We ran PBEsol on hexagonal Mg₃Au (0001) in P6₃/mmc, #194 (8.5 Å thick film) and found that its average nearest-neighbour interatomic distance is 2.745 Å, its film thickness t from the outermost nuclear positions is 6.892 Å and its shortest interatomic distance is 2.686 Å.

We ran PBE on trigonal GaAlN₂ (11-20) in P3m1, #156 (6.3 Å thick film) and found that its average nearest-neighbour interatomic distance is 1.855 Å, its film thickness t from the outermost nuclear positions is 4.870 Å and its shortest interatomic distance is 1.804 Å.

When trigonal PtNi₂Cu₂Al₅ (11-20) in P3m1, #156 (6.0 Å thick film) is calculated with LDA, the average nearest-neighbour interatomic distance is 2.404 Å, the film thickness t from the outermost nuclear positions is 4.285 Å and the shortest interatomic distance is 2.299 Å.

When a thin film exposing the (11-20) face of CaMg (parent-cubic {110} orientation, thickness of about 7 Å, with replacement of the outermost calcium by lithium) is calculated with PBE, the average nearest-neighbour interatomic distance is 3.257 Å, the geometric thickness (center to center of the outermost atoms) is 5.075 Å and the dNN between a substituted site and the rest of the film is 3.273 Å.

When L12 Fe₃Pt (111) in Pm-3m, #221 (4.3 Å thick film) is calculated with PBE, the average nearest-neighbour interatomic distance is 2.611 Å, the film thickness t from the outermost nuclear positions is 2.170 Å and the shortest interatomic distance is 2.598 Å.

When orthorhombic FeCoNi₂B₂ (110) in Fmm2, #42 (3.6 Å thick film) is calculated with PBE, the average nearest-neighbour interatomic distance is 1.954 Å, the film thickness t from the outermost nuclear positions is 2.480 Å and the shortest interatomic distance is 1.816 Å.

When the (010) surface of Pb2ZrTiO6 in Amm2 (8.0 Å film) is calculated with PBEsol, the average nearest-neighbour interatomic distance is 2.014 Å, the film thickness t from the outermost nuclear positions is 7.724 Å and the shortest interatomic distance is 1.781 Å.

When trigonal SnO₂ (0001) in P3₁21, #152 (8.5 Å thick film) is calculated with PBE, the average nearest-neighbour interatomic distance is 1.973 Å, the film thickness t from the outermost nuclear positions is 6.090 Å and the shortest interatomic distance is 1.937 Å.

We ran PBEsol on B11 TiAg (100) in P4/nmm, #129 (8.6 Å thick film) and found that its average nearest-neighbour interatomic distance is 2.732 Å, its film thickness t from the outermost nuclear positions is 7.208 Å and its shortest interatomic distance is 2.639 Å.

When orthorhombic Fe₂CoPt (001) in Cmcm, #63 (8.1 Å thick film) is calculated with PBEsol, the average nearest-neighbour interatomic distance is 2.438 Å, the film thickness t from the outermost nuclear positions is 6.367 Å and the shortest interatomic distance is 2.359 Å.

When the (111) surface of CaF2 in Fm-3m (15.9 Å film) is calculated with PBE, the average nearest-neighbour interatomic distance is 2.382 Å, the film thickness t from the outermost nuclear positions is 14.37 Å and the shortest interatomic distance is 2.373 Å.

We ran PBEsol on a thin film exposing the (110) face of TaC (approximately 8 Å thick, with Ti on the outermost Ta sites) and found that its average nearest-neighbour interatomic distance is 2.006 Å, its geometric thickness (center to center of the outermost atoms) is 6.664 Å and its dNN between a substituted site and the rest of the film is 1.973 Å.

When monoclinic Ti₂SiGe (010) in C2/m, #12 (7.3 Å thick film) is calculated with PBEsol, the average nearest-neighbour interatomic distance is 2.579 Å, the film thickness t from the outermost nuclear positions is 5.797 Å and the shortest interatomic distance is 2.488 Å.

We ran PBEsol on rhombohedral GaAlSb₂ (11-20) in R3m, #160 (8.7 Å thick film) and found that its average nearest-neighbour interatomic distance is 2.648 Å, its film thickness t from the outermost nuclear positions is 7.185 Å and its shortest interatomic distance is 2.629 Å.

When orthorhombic PdNiSi₂ (010) in Pmc2₁, #26 (11.7 Å thick film) is calculated with PBEsol, the average nearest-neighbour interatomic distance is 2.325 Å, the film thickness t from the outermost nuclear positions is 10.51 Å and the shortest interatomic distance is 2.283 Å.

We ran PBE on orthorhombic ScNbSi₂ (100) in Pmn2₁, #31 (5.5 Å thick film) and found that its average nearest-neighbour interatomic distance is 2.523 Å, its film thickness t from the outermost nuclear positions is 3.938 Å and its shortest interatomic distance is 2.406 Å.